DFT results

Q: What does r²SCAN+rVV10 give for a surface Ru atom (bonded to 9 Ru, and to N of the adsorbate; 1.1 Å below the adsorbate-free surface's top heavy atom) beside reacted SiH2(NHtBu)2 (split into C8H20N2Si (on O and Ru) and 2 × H (on Ru)) on Ru(0001), with a quarter layer of O in hcp hollows (2×2) (coverage 0.57 per nm²) (remark: other products may be lower)?
A: The min. Ru-Ru bond distance is 2.59 angstrom, the longest Ru–Ru bond length is 2.81 angstrom and the Ru–N bond length to the adsorbate is 2.28 angstrom.